| crystal | method | remark | neutral formation energy, In-rich, with P from black P [eV] | neutral formation energy, Se-rich, with P from black P [eV] |
|---|---|---|---|---|
| substitutional P on the In site in freestanding InSe monolayer | HSE | a lower bound, as the guest's own compounds aren't counted; not checked against measurements | 2.42 | 1.13 |